| compound | system | theory | remark | result |
|---|---|---|---|---|
| bare Cu2O(111) surface | C atom (bonded to 3 H and O) of intact adsorbed MeOH, θ = 0.81 nm⁻² | r²SCAN ΔSCF on r²SCAN+rVV10 geometries | not checked against measurements; another termination may be more stable; the surface is metastable, as it has a lower form; includes a rearrangement of the slab; less sure, as electrons probably drifted into a level that the hole pulls down | core-level C 1s binding-energy shift (relative to C bonded to 3 H and O in gaseous MeOH) -0.48 eV; final-state (screening) part of the C 1s shift (relative to C bonded to 3 H and O in gaseous MeOH) -1.92 eV |
| bare amorphous Al2O3 substrate | C atom (bonded to 3 H and C) of intact adsorbed acetic acid, θ = 0.90 nm⁻² | r²SCAN ΔSCF on r²SCAN+rVV10 geometries | not checked against measurements; one small patch, and a learned potential made the glass; at best metastable, as a reacted form is lower | core-level C 1s binding-energy shift (relative to C bonded to 3 H and C in gaseous AcOH) 0.38 eV; initial-state part of the C 1s shift (relative to C bonded to 3 H and C in gaseous AcOH) 1.25 eV; final-state (screening) part of the C 1s shift (relative to C bonded to 3 H and C in gaseous AcOH) -0.87 eV |
| α-cristobalite SiO2(101) surface with 2.4 OSi(CH3)3 and 2.4 OH groups per nm² | C atom (in a molecule with no bond to the surface; bonded to 4 C) of intact adsorbed tBuCOOH, θ = 0.61 nm⁻² | HSE06 ΔSCF on r²SCAN+rVV10 geometries | not checked against measurements; one of several forms of this termination; at best metastable, as a reacted form is lower | core-level C 1s binding-energy shift (relative to C bonded to 4 C in gaseous tBuCOOH) -0.76 eV |
| hydroxylated (-111) surface of monoclinic HfO2 with 2.3 terminal and 2.3 bridging OH groups per nm² | C atom (in C4H13HfN2O; bonded to 3 H and N; one of 4 alike) of the adsorbed product of the step O-Hf(NMe2)3* + H2O → O-Hf(NMe2)2(OH)* + HNMe2 (earlier: Hf(NMe2)4 binds at O-H and loses NMe2 as HNMe2), θ = 0.76 nm⁻² | r²SCAN ΔSCF on r²SCAN+rVV10 geometries | not checked against measurements; the product may have lower forms | core-level C 1s binding-energy shift (relative to C bonded to 3 H and N in gaseous Hf(NMe2)4, a mean over 8 such atoms) -0.63 eV; initial-state part of the C 1s shift (relative to C bonded to 3 H and N in gaseous Hf(NMe2)4, a mean over 8 such atoms) 0.59 eV; final-state (screening) part of the C 1s shift (relative to C bonded to 3 H and N in gaseous Hf(NMe2)4, a mean over 8 such atoms) -1.22 eV |